First-principles data

Compound; Space group; Case; Method; c-axis lattice thermal conductivity at room temperature (BTE, PBEsol) [W/m-K]
ZnGa2GeN4; I-42m; temperature: 300, grain: 20; GGA-PBEsol; 92.23